Simulation summary

formula; symmetry; case; experiment; method; calculated smallest direct gap [eV]
Al₃As₂Sb; P3m1; -; -; HSEsol; 1.424
In₂SeS; R3m; -; -; PBEsol+D3(BJ); 0.374
cadmium mercury zinc selenide (CdHgZn₂Se₄); P3m1; (0001) biaxial strain, ε = +2%; -; PBE0; 1.545
LuGaAlN3; Imm2; -; -; PBE0@PBE; 3.391
zinc tin oxide (ZnSnO₃); R3c; -; band gap = 3.4 eV; PBE; 1.052
Sb₂S₃; -; two-dimensional (2D) nanosheet, both in-plane lattice constants changed by -0.5%; -; LDA; 0.961
hafnium zirconium titanium selenide (Hf₂ZrTiSe₈); I-42m; -; -; HSE06; 1.100
MoSSe; -; two-dimensional (2D) nanosheet, both in-plane lattice constants changed by +2%; -; HSE06@PBE; 2.051
Mg₂Ag₂CS; P4mm; -; -; r²SCAN; 0.675
TiF₂Cl₂; Cmmm; biaxially strained by +1% in the (010) plane, cell otherwise fixed; -; PBE0; 3.437
Pb₃S₂Se; I4/mmm; (001) biaxial strain, ε = +0.8%; -; HSE06@PBE; 0.806
Si₃Ge₃N₈; Pm; -; -; HSE06; 4.715